Calculated properties

[r2SCAN meta-GGA] BeAlSiP3 [Cc]: mean distance from P to its 4 nearest neighbours = 2.271 Å
[r2SCAN meta-GGA] Mg4AsPN6 [Cm, no. 8]: mean distance from P to its 4 nearest neighbours = 1.662 Å, mean distance from As to its 4 nearest neighbours = 1.794 Å
[r2SCAN meta-GGA] In5GaAs2P2Sb2 [C2, no. 5]: mean distance from P to its 4 nearest neighbours = 2.547 Å, mean distance from As to its 4 nearest neighbours = 2.628 Å
[r2SCAN meta-GGA] In3Ga3Sb2P4 [Cm, no. 8]: mean distance from P to its 4 nearest neighbours = 2.482 Å, mean distance from Sb to its 4 nearest neighbours = 2.716 Å
[r2SCAN meta-GGA] In3Ga3Sb2AsP3 [Cm]: mean distance from P to its 4 nearest neighbours = 2.496 Å, mean distance from As to its 4 nearest neighbours = 2.526 Å